First-principles data

Crystal	System	Method	Remark	O 1s XPS binding energy shift (initial-state approximation) referenced to the mean of all O sites in the defect-free film [eV]	Defect-induced initial-state shift in the O 1s binding energy of the same atom [eV]
underdense amorphous InGaZnO$_4$ of density 4.75 g/cm³	O atom (neighbours Ga at 1.82 Å (which has 4 O), Zn at 1.92 Å (4 O), In at 2.14 Å (6 O); 3.97 Å from the defect) at interstitial H (charge -1; as H on metal; nearest metals Zn at 1.7 Å, In at 1.8 Å, Zn at 2.9 Å, In at 3.2 Å and Ga at 3.3 Å)	r²SCAN	not checked against measurements; a learned potential made the glass; usually not the lowest form at this charge; without the cell's charged background, about 0.2 eV higher per unit of positive charge; with the core hole its sign may differ	-0.64	-0.50
a-InGaZnO (In:Ga:Zn = 2:1:2)	O atom (neighbours In at 2.07 Å (which has 5 O), Zn at 2.08 Å (4 O), In at 2.17 Å (5 O); 2.79 Å from the defect) at an O vacancy holding one H (charge +1; as H on metal; the missing O was bonded to 3 In and 1 Ga; nearest metals Ga at 1.9 Å, In at 2.2 Å, In at 2.4 Å, In at 2.5 Å and Ga at 3.4 Å)	r²SCAN	not checked against measurements; a learned potential made the glass; without the cell's charged background, about 0.2 eV higher per unit of positive charge; with the core hole its sign may differ	-0.17	0.47